First-principles data

When thermal-mode ALD Ru on Ru(10-15) (precursor: Ru(tmm)(CO)3, tmm = trimethylenemethane, co-reactant: O3) (doses: 10 Pa for 2 s then 100 Pa for 10 s, with 5 s purges, tmm: trimethylenemethane) is calculated with a mean-field microkinetic model on RPBE//rev-vdW-DF2 (worse than guessing on published processes) (remark: this model missed its lab check; every site acts as a step edge in the model; the precursor already loosens a ligand as it lands; the model has no sink for the precursor's carbon, so any that stays limits growth; saturation is unsure, as dense layers rebuild the surface; etching; that may be false, as this functional puts deposition too far uphill; the outcome rests on a by-product's vapour pressure, which is very unsure; etching may be this functional's error), the net Ru atom uptake per ALD cycle at 400 °C is -22000 atoms/nm². When thermal ALD of RuSi on Ru/Si-terminated CsCl-type RuSi(110) from RuCp2, then Si3H8 (doses: 10 Pa for 2 s then 100 Pa for 10 s, with 5 s purges) is calculated with a mean-field microkinetic model on rev-vdW-DF2 (worse than guessing on published processes) (remark: this model missed its lab check; growth from the precursor alone may be false; the model has no sink for the precursor's carbon, so any that stays limits growth; no growth of RuSi, with solid SiC favoured; that may be false, as this functional puts deposition too far uphill), the net Ru atom uptake per ALD cycle at 100 °C is 0.00 atoms/nm² and the net Si atom uptake per ALD cycle at 100 °C is 0.00 atoms/nm².